Simulation summary

With B2GP-PLYP-D3(BJ)//ωB97X-D3(BJ), we obtain for dissociative electron capture by Fe(OH) to form Fe + OH⁻ in the gas phase (remark: not checked against measurements; a ground state's spin is unsure) a thermochemical threshold energy at 0 K of 1.59 eV. With r²SCAN+rVV10, we obtain for the reaction Si-H + NH3 → Si-NH2 + H2 of one molecule with one Si-H bond in hydrogenated amorphous silicon carbide (SiC:H) with 42% H (modelled as Si40C44H60) (lowest found in a search over such bonds) (remark: this method missed its lab check on reaction energies; the glass is a bond-switching model) a reaction energy (from the free gas and the empty glass, with the by-product removed to the gas, negative if favourable) of -0.46 eV.